According to r2SCAN+rVV10, CuPt-ordered In2SbAs (R3m) has a DOS at E_F of 0.011 per eV per atom. At the DFT-r2SCAN level, CaSc5In3 (P63/mcm) shows a DOS at E_F of 0.67 per eV per atom. At the DFT-r2SCAN level, Sc6OsTe2 (P-62m) shows a DOS at E_F of 0.85 per eV per atom. At the DFT-r2SCAN level, Mg3Zn4Al2 (C2/m) shows a DOS at E_F of 0.33 per eV per atom. At the DFT-r2SCAN level, Hf4N3 (I4/mmm) shows a DOS at E_F of 0.42 per eV per atom. At the DFT-r2SCAN level, Hf2Zr3Zn (P4/mmm) shows a DOS at E_F of 1.23 per eV per atom. According to DFT-r2SCAN, Ca2RhSi2 (C2/m) has a DOS at E_F of 0.38 per eV per atom. At the DFT-r2SCAN level, Ti2Ni9In (P4/mmm) shows a DOS at E_F of 0.49 per eV per atom. At the DFT-r2SCAN level, Y2ScSe3 (Immm) shows a DOS at E_F of 0.53 per eV per atom. According to DFT-r2SCAN, TaRu2Zn (P4/mmm) has a DOS at E_F of 0.58 per eV per atom. At the DFT-r2SCAN level, Ti4GaC2 (Cmcm) shows a DOS at E_F of 0.50 per eV per atom. At the DFT-r2SCAN level, Ag3ScSb3Se8 (R-3m) shows a DOS at E_F of 0.25 per eV per atom. According to DFT-r2SCAN, LaAu2GeSi (I4mm) has a DOS at E_F of 0.27 per eV per atom. At the DFT-r2SCAN level, Sr2FeO3S (P4/nmm) shows a DOS at E_F of 0.11 per eV per atom. According to DFT-r2SCAN, HfZrFeSi2 (C2/m) has a DOS at E_F of 0.46 per eV per atom. At the DFT-r2SCAN level, MgRh2Ga2 (P4/mbm) shows a DOS at E_F of 0.26 per eV per atom.